DFT results

La5Ni2Al [Fmmm] by DFT (LDA) => density of states within about 0.4 eV of the Fermi level 1.103 states/eV per atom